Compound, Space group, System, Method, Remark, Result
NiCu, "P-6m2, #187", -, PBEsol, doubtful, net magnetization 0.06 Bohr magnetons per atom
Ir2Pb2O7, Fd-3m, "+2% biaxial strain in the (111) plane, other dimensions held", PBEsol, -, "strain-induced change in total energy 11.50 meV per atom; average in-plane normal stress (+ tensile, − compressive) 7.617 GPa"
Cs2LiGaCl6, "R-3m, #166", with the lattice vectors of Cs2LiScCl6, PBEsol, -, harmonic mean of the directional hole effective masses 1.702 m0
ThPd2Si2, "I4/mmm, #139", (001) plane strained biaxially by +1.6%, PBEsol, -, "density of states within about 0.2 eV of the Fermi energy 0.439 states/eV per atom; strain-induced change in total energy 5.302 meV per atom; average in-plane normal stress (+ tensile, − compressive) 2.828 GPa"